First-principles data

Task: estimate the r2SCAN+rVV10 result for W2BiErO9 in #62 (remark: 4f levels left out).
Answer: computed E_gap 3.2 eV

Q: What does QSGW give for cubic AlAs (r²SCAN-relaxed geometry)?
A: The computed E_gap is 2.8 eV.
When it is measured, the band gap is 2.17 eV (298 K).

Task: estimate the LAK result for cadmium ferrite (Fe2CdO4) (structure optimized with r2SCAN+U).
Answer: computed E_gap 1.8 eV
Experiment gives it a band gap of 2.3 eV.

Q: What does vdW-DF3-opt2 give for ZnHoCsTe3 in #63 (remark: 4f levels left out)?
A: The computed E_gap is 1.3 eV.
In the lab, it shows a band gap of 2.12 eV (orthorhombic, approximate).